* bare W(110) surface, reaction Zr(NMe2)4 → Zr(NMe2)3* + NMe2* (Zr(NMe2)4 = tetrakis(dimethylamido)zirconium) at a full inhibitor layer of aniline (bound by aniline → C6H6N* + ½ H2; 2.7 per nm²), in-plane cell area 1.48 nm²: r²SCAN+rVV10 (remark: not checked against measurements) reaction energy from the separated reactants to the adsorbed products -0.49 eV
* amorphous SiO2 with 4.1 OH per nm², reaction Si(OH)(OtBu)3 → C12H27O4Si* + H* (by O-H scission, and then H2O leaves to the gas; Si(OH)(OtBu)3 = tris(tert-butoxy)(hydroxy)silane) at a full inhibitor layer of (dimethylamino)trimethylsilane (bound by SiMe3(NMe2) + H* → SiC3H9* + C2H7N; 2.8 per nm²), 1.45 nm² cell: HSE06-D3(BJ)//r²SCAN+rVV10 (remark: not checked against measurements; one patch of a glass that a learned potential made; the slab has a lower form) reaction energy from the separated reactants to the adsorbed products 2.11 eV, overall reaction energy, separated reactants to separated products 2.16 eV
* amorphous HfO2 with an OH density of 6.7 nm⁻² and an adsorbed O-Ru(dmpd)* left by O-H* + Ru(dmpd)2 with loss of Hdmpd, reaction Ru(dmpd)* + H2 → RuH(dmpd)* + H* (with that H on an atom that held the fragment), in-plane cell area 1.19 nm²: ωB97M-V//r²SCAN+rVV10 (remark: not checked against measurements; one patch of a glass that a learned potential made; the precursor's own reaction is doubtful; the product is barely a minimum) reaction energy from the separated reactants to the adsorbed products 0.49 eV
* bare TiN(100), reaction [CH3O]* + Mo(cht)(CO)3 → [CH3O]Mo(cht)(CO)2* + CO (Mo(cht)(CO)3 = tricarbonyl(cycloheptatriene)molybdenum) at a full inhibitor layer of trimethoxy(propyl)silane (bound by Si(nPr)(OMe)3 → SiC5H13O2* + CH3O*; 1.7 per nm²), less one molecule per cell,, 1.78 nm² cell: optB88-vdW//r²SCAN+rVV10 (remark: not checked against measurements; a spectator ligand has slipped on or left its metal) reaction energy from the separated reactants to the adsorbed products -0.83 eV